Relaxed structures from a DFT study of Ni(CO)4 adsorbed on Si-terminated NiSi2(111) precovered with 7.8 Cl per nm²

They can include metastable forms and reference structures, such as a clean host or a free molecule. Learned potentials proposed many of the starting structures, and made any amorphous part.

A slab (C4Cl9Ni37O4Si72), relaxed in rev-vdW-DF2 with the first 54 atoms held:
126
Lattice="11.5344 0 0 -5.7672 9.9891 0 0 0 32.5" pbc="T T F"
Si 0 2.22 6
Si 3.845 2.22 6
Si 7.69 2.22 6
Si -1.922 5.55 6
Si 1.922 5.55 6
Si 5.767 5.55 6
Si -3.845 8.879 6
Si 0 8.879 6
Si 3.845 8.879 6
Ni 1.922 1.11 6.785
Ni 5.767 1.11 6.785
Ni 9.612 1.11 6.785
Ni 0 4.44 6.785
Ni 3.845 4.44 6.785
Ni 7.69 4.44 6.785
Ni -1.922 7.769 6.785
Ni 1.922 7.769 6.785
Ni 5.767 7.769 6.785
Si 0 0 7.57
Si 3.845 0 7.57
Si 7.69 0 7.57
Si -1.922 3.33 7.57
Si 1.922 3.33 7.57
Si 5.767 3.33 7.57
Si -3.845 6.659 7.57
Si 0 6.659 7.57
Si 3.845 6.659 7.57
Si 1.922 1.11 9.139
Si 5.767 1.11 9.139
Si 9.612 1.11 9.139
Si 0 4.44 9.139
Si 3.845 4.44 9.139
Si 7.69 4.44 9.139
Si -1.922 7.769 9.139
Si 1.922 7.769 9.139
Si 5.767 7.769 9.139
Ni 0 0 9.924
Ni 3.845 0 9.924
Ni 7.69 0 9.924
Ni -1.922 3.33 9.924
Ni 1.922 3.33 9.924
Ni 5.767 3.33 9.924
Ni -3.845 6.659 9.924
Ni 0 6.659 9.924
Ni 3.845 6.659 9.924
Si 0 2.22 10.709
Si 3.845 2.22 10.709
Si 7.69 2.22 10.709
Si -1.922 5.55 10.709
Si 1.922 5.55 10.709
Si 5.767 5.55 10.709
Si -3.845 8.879 10.709
Si 0 8.879 10.709
Si 3.845 8.879 10.709
Si -1.896 3.314 12.302
Si 1.95 3.314 12.302
Si 5.794 3.314 12.303
Si -3.818 6.644 12.302
Si 0.027 6.644 12.302
Si 3.872 6.644 12.302
Si -5.74 9.973 12.302
Si -1.895 9.973 12.303
Si 1.95 9.973 12.302
Ni 0.028 2.203 13.029
Ni 3.873 2.203 13.029
Ni 7.718 2.204 13.029
Ni -1.895 5.534 13.029
Ni 1.952 5.533 13.029
Ni 5.796 5.534 13.028
Ni -3.817 8.862 13.028
Ni 0.029 8.863 13.029
Ni 3.874 8.863 13.028
Si 1.951 1.093 13.824
Si 5.795 1.094 13.826
Si 9.64 1.093 13.825
Si 0.028 4.424 13.819
Si 3.874 4.423 13.825
Si 7.717 4.424 13.824
Si -1.895 7.754 13.825
Si 1.951 7.754 13.824
Si 5.795 7.753 13.827
Si 0.049 2.19 15.514
Si 3.895 2.19 15.514
Si 7.739 2.191 15.514
Si -1.873 5.522 15.513
Si 1.974 5.521 15.514
Si 5.817 5.522 15.514
Si -3.796 8.85 15.514
Si 3.895 8.85 15.514
Si 0.05 8.851 15.514
Ni 1.973 1.079 16.07
Ni 5.818 1.08 16.073
Ni 9.662 1.079 16.07
Ni 0.051 4.41 16.062
Ni 3.898 4.41 16.07
Ni 7.74 4.411 16.07
Ni -1.872 7.741 16.071
Ni 1.975 7.74 16.07
Ni 5.818 7.74 16.073
Si -1.871 3.301 16.965
Si 1.972 3.301 16.965
Si 5.819 3.3 16.973
Si -3.794 6.63 16.975
Si 0.051 6.629 16.966
Si 3.896 6.63 16.976
Si -5.717 9.96 16.975
Si -1.872 9.96 16.973
Si 1.973 9.96 16.974
Cl -1.868 3.305 19.031
Cl 1.965 3.305 19.031
Cl 5.821 3.3 19.047
Cl -3.791 6.63 19.046
Cl 0.048 6.626 19.032
Cl 3.889 6.627 19.046
Cl -5.721 9.967 19.046
Cl -1.876 9.968 19.047
Cl 1.967 9.958 19.047
O 8.323 2.369 21.901
O 3.459 2.661 21.905
O -0.124 8.286 21.898
C 7.342 1.876 22.231
C 4.374 2.054 22.233
C -0.061 9.382 22.23
Ni 5.807 1.107 22.808
C 5.809 1.108 24.618
O 5.811 1.11 25.764

A slab (C4Cl9Ni37O4Si72), relaxed in rev-vdW-DF2 with the first 54 atoms held:
126
Lattice="11.5344 0 0 -5.7672 9.9891 0 0 0 32.5" pbc="T T F"
Si 0 2.22 6
Si 3.845 2.22 6
Si 7.69 2.22 6
Si -1.922 5.55 6
Si 1.922 5.55 6
Si 5.767 5.55 6
Si -3.845 8.879 6
Si 0 8.879 6
Si 3.845 8.879 6
Ni 1.922 1.11 6.785
Ni 5.767 1.11 6.785
Ni 9.612 1.11 6.785
Ni 0 4.44 6.785
Ni 3.845 4.44 6.785
Ni 7.69 4.44 6.785
Ni -1.922 7.769 6.785
Ni 1.922 7.769 6.785
Ni 5.767 7.769 6.785
Si 0 0 7.57
Si 3.845 0 7.57
Si 7.69 0 7.57
Si -1.922 3.33 7.57
Si 1.922 3.33 7.57
Si 5.767 3.33 7.57
Si -3.845 6.659 7.57
Si 0 6.659 7.57
Si 3.845 6.659 7.57
Si 1.922 1.11 9.139
Si 5.767 1.11 9.139
Si 9.612 1.11 9.139
Si 0 4.44 9.139
Si 3.845 4.44 9.139
Si 7.69 4.44 9.139
Si -1.922 7.769 9.139
Si 1.922 7.769 9.139
Si 5.767 7.769 9.139
Ni 0 0 9.924
Ni 3.845 0 9.924
Ni 7.69 0 9.924
Ni -1.922 3.33 9.924
Ni 1.922 3.33 9.924
Ni 5.767 3.33 9.924
Ni -3.845 6.659 9.924
Ni 0 6.659 9.924
Ni 3.845 6.659 9.924
Si 0 2.22 10.709
Si 3.845 2.22 10.709
Si 7.69 2.22 10.709
Si -1.922 5.55 10.709
Si 1.922 5.55 10.709
Si 5.767 5.55 10.709
Si -3.845 8.879 10.709
Si 0 8.879 10.709
Si 3.845 8.879 10.709
Si -1.895 3.313 12.302
Si 1.95 3.313 12.302
Si 5.794 3.313 12.302
Si -3.818 6.643 12.302
Si 0.027 6.643 12.302
Si 3.872 6.643 12.302
Si -5.74 9.972 12.303
Si -1.896 9.972 12.302
Si 1.95 9.972 12.302
Ni 0.029 2.203 13.028
Ni 3.873 2.203 13.028
Ni 7.718 2.203 13.029
Ni -1.893 5.532 13.028
Ni 1.951 5.532 13.028
Ni 5.795 5.533 13.028
Ni -3.816 8.862 13.029
Ni 0.028 8.861 13.028
Ni 3.873 8.861 13.029
Si 1.951 1.093 13.827
Si 5.794 1.092 13.821
Si 9.641 1.092 13.821
Si 0.029 4.423 13.824
Si 3.873 4.423 13.824
Si 7.718 4.424 13.821
Si -1.895 7.752 13.827
Si 1.95 7.752 13.825
Si 5.796 7.752 13.827
Si 0.052 2.19 15.514
Si 3.895 2.191 15.514
Si 7.741 2.19 15.513
Si -1.871 5.521 15.514
Si 1.973 5.52 15.513
Si 5.818 5.521 15.514
Si -3.794 8.85 15.515
Si 0.05 8.849 15.514
Si 3.896 8.848 15.514
Ni 1.975 1.08 16.073
Ni 5.818 1.079 16.066
Ni 9.665 1.079 16.066
Ni 0.053 4.409 16.07
Ni 3.896 4.41 16.07
Ni 7.742 4.411 16.066
Ni -1.87 7.739 16.073
Ni 1.974 7.738 16.07
Ni 5.819 7.739 16.073
Si -1.872 3.299 16.965
Si 1.975 3.3 16.974
Si 5.82 3.299 16.965
Si -3.793 6.629 16.974
Si 0.052 6.628 16.974
Si 3.896 6.629 16.974
Si -5.716 9.959 16.975
Si -1.87 9.959 16.975
Si 1.974 9.96 16.965
Cl -1.877 3.298 19.031
Cl 1.976 3.306 19.047
Cl 5.821 3.299 19.031
Cl -3.797 6.623 19.045
Cl 0.051 6.624 19.048
Cl 3.888 6.631 19.048
Cl -5.724 9.966 19.045
Cl -1.865 9.963 19.045
Cl 1.971 9.965 19.031
O -0.388 3.971 21.897
O 4.48 4.22 21.906
O 1.833 8.313 21.889
C 0.532 4.57 22.227
C 3.502 4.72 22.233
C 1.888 7.217 22.223
Ni 1.972 5.504 22.805
C 1.967 5.509 24.615
O 1.963 5.512 25.761

A slab (C4Cl9Ni37O4Si72), relaxed in rev-vdW-DF2 with the first 54 atoms held:
126
Lattice="11.5344 0 0 -5.7672 9.9891 0 0 0 32.5" pbc="T T F"
Si 0 2.22 6
Si 3.845 2.22 6
Si 7.69 2.22 6
Si -1.922 5.55 6
Si 1.922 5.55 6
Si 5.767 5.55 6
Si -3.845 8.879 6
Si 0 8.879 6
Si 3.845 8.879 6
Ni 1.922 1.11 6.785
Ni 5.767 1.11 6.785
Ni 9.612 1.11 6.785
Ni 0 4.44 6.785
Ni 3.845 4.44 6.785
Ni 7.69 4.44 6.785
Ni -1.922 7.769 6.785
Ni 1.922 7.769 6.785
Ni 5.767 7.769 6.785
Si 0 0 7.57
Si 3.845 0 7.57
Si 7.69 0 7.57
Si -1.922 3.33 7.57
Si 1.922 3.33 7.57
Si 5.767 3.33 7.57
Si -3.845 6.659 7.57
Si 0 6.659 7.57
Si 3.845 6.659 7.57
Si 1.922 1.11 9.139
Si 5.767 1.11 9.139
Si 9.612 1.11 9.139
Si 0 4.44 9.139
Si 3.845 4.44 9.139
Si 7.69 4.44 9.139
Si -1.922 7.769 9.139
Si 1.922 7.769 9.139
Si 5.767 7.769 9.139
Ni 0 0 9.924
Ni 3.845 0 9.924
Ni 7.69 0 9.924
Ni -1.922 3.33 9.924
Ni 1.922 3.33 9.924
Ni 5.767 3.33 9.924
Ni -3.845 6.659 9.924
Ni 0 6.659 9.924
Ni 3.845 6.659 9.924
Si 0 2.22 10.709
Si 3.845 2.22 10.709
Si 7.69 2.22 10.709
Si -1.922 5.55 10.709
Si 1.922 5.55 10.709
Si 5.767 5.55 10.709
Si -3.845 8.879 10.709
Si 0 8.879 10.709
Si 3.845 8.879 10.709
Si 7.712 0.018 12.304
Si -1.904 3.312 12.292
Si 1.948 3.318 12.27
Si 5.794 3.309 12.292
Si -3.815 6.625 12.304
Si 0.017 6.634 12.3
Si 3.904 6.617 12.298
Si -5.743 9.982 12.279
Si -1.897 9.987 12.279
Ni 0.042 2.207 13.028
Ni 3.854 2.21 13.037
Ni 1.964 5.531 12.978
Ni -3.819 8.893 13.035
Ni 0.022 8.888 13.027
Ni 3.869 8.866 13.012
Ni 7.711 2.239 13.105
Ni -1.903 5.497 13.077
Ni 5.829 5.487 13.119
Si -1.895 7.746 13.745
Si 5.791 7.749 13.739
Si 5.77 1.121 13.823
Si 9.656 1.105 13.781
Si 1.943 7.743 13.774
Si 1.952 1.108 13.888
Si 0.052 4.413 13.859
Si 3.864 4.413 13.886
Si 7.745 4.413 14.05
Si 1.969 5.536 15.337
Si 0.091 2.169 15.439
Si -3.826 8.778 15.438
Si 3.861 8.811 15.436
Si 3.823 2.188 15.458
Si 0.044 8.842 15.454
Si 7.719 2.236 15.598
Si -1.838 5.446 15.567
Si 5.818 5.383 15.606
Ni 9.647 1.063 16.005
Ni 5.771 7.64 15.959
Ni -1.87 7.679 15.966
Ni 1.935 7.71 16.025
Ni 5.798 1.103 16.073
Ni 0.144 4.389 16.138
Ni 1.955 0.934 16.168
Ni 3.801 4.402 16.192
Ni 7.792 4.391 16.551
Si -1.812 9.836 16.847
Si 3.841 6.646 16.905
Si -3.809 6.74 16.922
Si 5.714 9.828 16.861
Si 1.97 9.911 16.878
Si -1.675 3.182 17.009
Si 0.047 6.624 16.95
Si 5.607 3.206 17.141
Si 1.954 3.966 17.547
Cl 1.988 1.911 18.225
C 7.572 4.294 18.513
Cl 4.031 6.947 18.94
Cl -3.874 7.419 18.88
Cl -1.538 9.777 18.905
Cl 1.97 9.821 18.949
Cl 5.523 9.791 18.921
Cl -1.218 2.862 19.013
Cl -0.382 6.732 18.976
O 8.311 4.751 19.312
Ni 5.946 3.382 19.467
Cl 1.938 4.651 19.521
C 4.441 2.567 20.181
C 7.123 2.401 20.497
C 5.708 4.907 20.485
O 3.688 2.179 20.95
O 7.767 1.95 21.326
O 5.654 5.681 21.325

A slab (C4Cl9Ni37O4Si72), relaxed in rev-vdW-DF2 with the first 54 atoms held:
126
Lattice="11.5344 0 0 -5.7672 9.9891 0 0 0 32.5" pbc="T T F"
Si 0 2.22 6
Si 3.845 2.22 6
Si 7.69 2.22 6
Si -1.922 5.55 6
Si 1.922 5.55 6
Si 5.767 5.55 6
Si -3.845 8.879 6
Si 0 8.879 6
Si 3.845 8.879 6
Ni 1.922 1.11 6.785
Ni 5.767 1.11 6.785
Ni 9.612 1.11 6.785
Ni 0 4.44 6.785
Ni 3.845 4.44 6.785
Ni 7.69 4.44 6.785
Ni -1.922 7.769 6.785
Ni 1.922 7.769 6.785
Ni 5.767 7.769 6.785
Si 0 0 7.57
Si 3.845 0 7.57
Si 7.69 0 7.57
Si -1.922 3.33 7.57
Si 1.922 3.33 7.57
Si 5.767 3.33 7.57
Si -3.845 6.659 7.57
Si 0 6.659 7.57
Si 3.845 6.659 7.57
Si 1.922 1.11 9.139
Si 5.767 1.11 9.139
Si 9.612 1.11 9.139
Si 0 4.44 9.139
Si 3.845 4.44 9.139
Si 7.69 4.44 9.139
Si -1.922 7.769 9.139
Si 1.922 7.769 9.139
Si 5.767 7.769 9.139
Ni 0 0 9.924
Ni 3.845 0 9.924
Ni 7.69 0 9.924
Ni -1.922 3.33 9.924
Ni 1.922 3.33 9.924
Ni 5.767 3.33 9.924
Ni -3.845 6.659 9.924
Ni 0 6.659 9.924
Ni 3.845 6.659 9.924
Si 0 2.22 10.709
Si 3.845 2.22 10.709
Si 7.69 2.22 10.709
Si -1.922 5.55 10.709
Si 1.922 5.55 10.709
Si 5.767 5.55 10.709
Si -3.845 8.879 10.709
Si 0 8.879 10.709
Si 3.845 8.879 10.709
Si -1.896 3.314 12.302
Si 1.949 3.314 12.302
Si 5.794 3.314 12.303
Si -3.819 6.644 12.302
Si 0.026 6.644 12.302
Si 3.871 6.644 12.302
Si -5.741 9.973 12.302
Si -1.896 9.973 12.303
Si 1.949 9.973 12.303
Ni 0.028 2.203 13.029
Ni 3.873 2.203 13.029
Ni 7.717 2.203 13.029
Ni -1.896 5.533 13.028
Ni 1.95 5.533 13.029
Ni 5.795 5.533 13.028
Ni -3.818 8.862 13.028
Ni 0.028 8.862 13.029
Ni 3.873 8.862 13.028
Si 1.95 1.093 13.824
Si 5.795 1.093 13.826
Si 9.639 1.093 13.824
Si 0.027 4.423 13.819
Si 3.873 4.423 13.824
Si 7.716 4.423 13.825
Si -1.896 7.753 13.824
Si 1.95 7.754 13.825
Si 5.794 7.753 13.827
Si 0.049 2.189 15.514
Si 3.894 2.191 15.514
Si 7.738 2.191 15.514
Si -1.876 5.521 15.513
Si 1.972 5.522 15.514
Si 5.816 5.522 15.514
Si -3.797 8.85 15.514
Si 3.894 8.85 15.514
Si 0.048 8.851 15.514
Ni 1.973 1.079 16.07
Ni 5.817 1.081 16.073
Ni 9.662 1.079 16.07
Ni 0.049 4.41 16.062
Ni 3.895 4.411 16.069
Ni 7.737 4.41 16.071
Ni -1.874 7.74 16.07
Ni 1.973 7.742 16.071
Ni 5.817 7.74 16.074
Si -1.872 3.301 16.966
Si 1.971 3.302 16.964
Si 5.816 3.3 16.973
Si -3.795 6.63 16.976
Si 0.049 6.629 16.965
Si 3.894 6.63 16.975
Si -5.717 9.96 16.976
Si -1.872 9.959 16.973
Si 1.972 9.961 16.974
Cl -1.871 3.305 19.032
Cl 1.962 3.306 19.03
Cl 5.805 3.301 19.046
Cl -3.793 6.627 19.047
Cl 0.047 6.625 19.031
Cl 3.886 6.63 19.046
Cl -5.718 9.968 19.047
Cl -1.872 9.959 19.047
Cl 1.97 9.966 19.047
O 3.235 2.338 21.894
O 8.102 2.653 21.887
O 0.178 8.273 21.89
C 4.22 1.853 22.221
C 7.189 2.044 22.219
C 0.105 9.368 22.22
Ni 5.76 1.092 22.797
C 5.758 1.093 24.606
O 5.755 1.094 25.753

A slab (C4Cl9Ni37O4Si72), relaxed in rev-vdW-DF2 with the first 54 atoms held:
126
Lattice="11.5344 0 0 -5.7672 9.9891 0 0 0 32.5" pbc="T T F"
Si 0 2.22 6
Si 3.845 2.22 6
Si 7.69 2.22 6
Si -1.922 5.55 6
Si 1.922 5.55 6
Si 5.767 5.55 6
Si -3.845 8.879 6
Si 0 8.879 6
Si 3.845 8.879 6
Ni 1.922 1.11 6.785
Ni 5.767 1.11 6.785
Ni 9.612 1.11 6.785
Ni 0 4.44 6.785
Ni 3.845 4.44 6.785
Ni 7.69 4.44 6.785
Ni -1.922 7.769 6.785
Ni 1.922 7.769 6.785
Ni 5.767 7.769 6.785
Si 0 0 7.57
Si 3.845 0 7.57
Si 7.69 0 7.57
Si -1.922 3.33 7.57
Si 1.922 3.33 7.57
Si 5.767 3.33 7.57
Si -3.845 6.659 7.57
Si 0 6.659 7.57
Si 3.845 6.659 7.57
Si 1.922 1.11 9.139
Si 5.767 1.11 9.139
Si 9.612 1.11 9.139
Si 0 4.44 9.139
Si 3.845 4.44 9.139
Si 7.69 4.44 9.139
Si -1.922 7.769 9.139
Si 1.922 7.769 9.139
Si 5.767 7.769 9.139
Ni 0 0 9.924
Ni 3.845 0 9.924
Ni 7.69 0 9.924
Ni -1.922 3.33 9.924
Ni 1.922 3.33 9.924
Ni 5.767 3.33 9.924
Ni -3.845 6.659 9.924
Ni 0 6.659 9.924
Ni 3.845 6.659 9.924
Si 0 2.22 10.709
Si 3.845 2.22 10.709
Si 7.69 2.22 10.709
Si -1.922 5.55 10.709
Si 1.922 5.55 10.709
Si 5.767 5.55 10.709
Si -3.845 8.879 10.709
Si 0 8.879 10.709
Si 3.845 8.879 10.709
Si 0.032 0.014 12.288
Si 7.728 0.006 12.285
Si -1.88 3.332 12.281
Si 1.949 3.31 12.273
Si 5.783 3.289 12.287
Si -3.811 6.641 12.317
Si 0.052 6.645 12.291
Si 3.865 6.629 12.287
Si -1.899 9.976 12.28
Ni 3.847 2.186 13.048
Ni 7.736 2.215 13.037
Ni 5.764 5.487 13.034
Ni 0.048 8.893 13.021
Ni 3.875 8.876 13.022
Ni 0.031 2.236 13.058
Ni -1.838 5.534 13.063
Ni 1.958 5.502 13.066
Ni -3.826 8.904 13.059
Si 5.791 7.736 13.732
Si 5.788 1.124 13.815
Si 9.671 1.109 13.834
Si 7.742 4.436 13.768
Si 1.948 7.735 13.762
Si -1.876 7.773 13.756
Si 1.925 1.129 13.944
Si 3.858 4.378 13.919
Si 0.059 4.414 13.99
Si 7.828 2.247 15.445
Si 3.852 8.843 15.433
Si 0.049 2.24 15.49
Si 3.855 2.152 15.469
Si -1.755 5.542 15.533
Si 2.006 5.464 15.501
Si 5.853 5.452 15.462
Si -3.839 8.842 15.492
Si 0.071 8.903 15.457
Ni 5.77 7.655 15.95
Ni 7.857 4.488 16
Ni 1.941 7.723 15.988
Ni -1.857 7.806 15.979
Ni 5.881 1.131 16.06
Ni 9.679 1.082 16.104
Ni 1.914 1.011 16.242
Ni 3.982 4.371 16.203
Ni 0.113 4.415 16.371
Si -3.766 6.683 16.811
Si 6.047 3.282 16.885
Si 0.033 6.738 16.931
Si 3.873 6.682 16.873
Si 5.689 9.777 16.884
Si 1.979 9.942 16.904
Si -1.799 9.954 16.921
Si 9.543 3.29 17.17
Si 1.202 3.801 18.234
Cl 3.392 3.806 18.343
Cl 1.321 1.689 18.49
C 6.663 3.824 18.694
Cl 3.545 6.791 18.923
Cl -3.676 7.019 18.856
Cl 5.468 9.265 18.891
Cl 4.121 0.108 18.996
Cl -0.162 7.045 18.971
Cl 1.937 9.732 18.973
O 6.077 4.632 19.341
Ni 8.499 3.118 19.498
C 9.878 2.1 20.15
Cl 0.846 4.271 20.23
C -2.565 4.665 20.402
C 7.247 2.267 20.503
O 10.56 1.522 20.865
O 6.481 1.829 21.234
O -2.261 5.408 21.216
